Calculations on C6H12Cl2MnN4O2 (space group P2_1/c) with r2SCAN+rVV10 shifted to the HSE06 gap yield a refractive index at 589 nm (along b) of 1.61, a refractive index at 589 nm (at 22° from c) of 1.63 and a refractive index at 589 nm (at 27° from a) of 1.69.

With r2SCAN+rVV10 shifted to the HSE06 gap, we obtain for HfTe5 (space group Cm) a refractive index at 589 nm (along a) of 3.84, a refractive index at 589 nm (along b) of 3.62 and a refractive index at 589 nm (perpendicular to the ab plane) of 3.78.

Calculations on NaAc5S8 (space group I-4) with r2SCAN+rVV10 shifted to the HSE06 gap yield a refractive index at 589 nm (across c) of 2.56 and a refractive index at 589 nm (along c) of 2.57.

With r2SCAN+U shifted to the HSE06 gap, we obtain for FeAuO4 (space group I4_1md) a refractive index at 589 nm (across c) of 3.97 and a refractive index at 589 nm (along c) of 4.03.

Calculations on RbLiPbS2 (space group C2/m) with r2SCAN+rVV10 shifted to the HSE06 gap yield a refractive index at 589 nm (at 42° from c) of 2.30, a refractive index at 589 nm (along b) of 2.37 and a refractive index at 589 nm (at 39° from a) of 2.39.

Calculations on Co3(AsO4)2 (space group P2_1/c) with r2SCAN+U shifted to the HSE06 gap yield a refractive index at 589 nm (at 37° from a) of 1.91, a refractive index at 589 nm (at 34° from c) of 1.96 and a refractive index at 589 nm (along b) of 1.97.

Calculations on PbRu(PO4)2 (space group C2/m) with r2SCAN shifted to the HSE06 gap yield a refractive index at 589 nm (at 25° from b) of 2.14, a refractive index at 589 nm (at 28° from a) of 2.22 and a refractive index at 589 nm (at 16° from c) of 2.39.

With r2SCAN+U shifted to the HSE06 gap, we obtain for Li4NiPdO6 (space group C2) a refractive index at 589 nm (perpendicular to the ab plane) of 2.52, a refractive index at 589 nm (along b) of 2.76 and a refractive index at 589 nm (along a) of 2.78.

Calculations on Li5NiF8 (space group Cmmm) with r2SCAN+U shifted to the HSE06 gap yield a refractive index at 589 nm (along a) of 1.52, a refractive index at 589 nm (along b) of 1.43 and a refractive index at 589 nm (along c) of 1.55.

With r2SCAN+rVV10 shifted to the HSE06 gap, we obtain for C9H10NO9Tb (space group P-1) a refractive index at 589 nm (at 19° from a) of 1.59, a refractive index at 589 nm (at 30° from c) of 1.76 and a refractive index at 589 nm (at 11° from b) of 1.88.

With r2SCAN shifted to the HSE06 gap, we obtain for RbNb(AsO4)2 (space group C2/m) a refractive index at 589 nm (along b) of 1.79, a refractive index at 589 nm (at 22° from a) of 1.81 and a refractive index at 589 nm (at 27° from c) of 1.83.

With r2SCAN shifted to the HSE06 gap, we obtain for Eu2BN2I (space group R-3m) a refractive index at 589 nm (across c) of 2.43 and a refractive index at 589 nm (along c) of 2.63.

With r2SCAN shifted to the HSE06 gap, we obtain for Sr2Ru3O10 (space group P-1) a refractive index at 589 nm (at 47° from b) of 2.95, a refractive index at 589 nm (at 19° from c) of 3.37 and a refractive index at 589 nm (at 6° from a) of 3.49.

Calculations on Ba9Nb2O(CN2)N8 (space group P-1) with r2SCAN shifted to the HSE06 gap yield a refractive index at 589 nm (at 42° from a) of 2.42, a refractive index at 589 nm (at 52° from b) of 2.43 and a refractive index at 589 nm (at 29° from c) of 2.53.

With r2SCAN shifted to the HSE06 gap, we obtain for Bi3SbO7 (space group C222_1) a refractive index at 589 nm (along a) of 2.41, a refractive index at 589 nm (along b) of 2.44 and a refractive index at 589 nm (along c) of 2.42.

Calculations on SrCuTaS4 (space group P2_1/m) with r2SCAN+rVV10 shifted to the HSE06 gap yield a refractive index at 589 nm (along b) of 2.39, a refractive index at 589 nm (at 4° from c) of 2.46 and a refractive index at 589 nm (nearly perpendicular to the bc plane) of 2.74.